crystal	symmetry	method	result
Hf6FeSb2	P-62m	DFT (r2SCAN)	average net Bader charge per Hf atom 0.96 e; average net Bader charge per Fe atom -2.10 e; average net Bader charge per Sb atom -1.82 e
AgNi2F6	P42/mnm	r2SCAN+U	average net Bader charge per Ag atom 1.28 e; average net Bader charge per Ni atom 1.52 e; average net Bader charge per F atom -0.72 e
Rb4AgBr3	Cmmm	r2SCAN+rVV10	average net Bader charge per Rb atom 0.81 e; average net Bader charge per Ag atom -0.72 e; average net Bader charge per Br atom -0.85 e
Nd2W3O12	C2/c	DFT (r2SCAN)	average net Bader charge per Nd atom 2.35 e; average net Bader charge per W atom 3.02 e; average net Bader charge per O atom -1.15 e
gamma-SeO2	-	r2SCAN+rVV10	average net Bader charge per Se atom 2.10 e; average net Bader charge per O atom -1.05 e
Pr2Ti3O8Cl2	Pbcn	DFT (r2SCAN)	average net Bader charge per Pr atom 2.26 e; average net Bader charge per Ti atom 2.31 e; average net Bader charge per O atom -1.24 e; average net Bader charge per Cl atom -0.76 e
GeSi2As3	C2/m	r2SCAN+rVV10	average net Bader charge per Ge atom 0.23 e; average net Bader charge per Si atom 0.82 e; average net Bader charge per As atom -0.63 e
CsKZrCl6	P-31c	r2SCAN+rVV10	average net Bader charge per Cs atom 0.90 e; average net Bader charge per K atom 0.87 e; average net Bader charge per Zr atom 2.47 e; average net Bader charge per Cl atom -0.71 e
MgZn2TeO6	C2/c	DFT (r2SCAN)	average net Bader charge per Mg atom 1.77 e; average net Bader charge per Zn atom 1.35 e; average net Bader charge per Te atom 3.40 e; average net Bader charge per O atom -1.31 e
CdClF	R-3m	r2SCAN+rVV10	average net Bader charge per Cd atom 1.37 e; average net Bader charge per Cl atom -0.59 e; average net Bader charge per F atom -0.78 e
MgTi2In4	I4/mmm	DFT (r2SCAN)	average net Bader charge per Mg atom 1.50 e; average net Bader charge per Ti atom 1.03 e; average net Bader charge per In atom -0.89 e
C8H12O8Si	P-421c	r2SCAN+rVV10	average net Bader charge per H atom 0.08 e; average net Bader charge per Si atom 3.32 e; average net Bader charge per C atom 0.79 e; average net Bader charge per O atom -1.33 e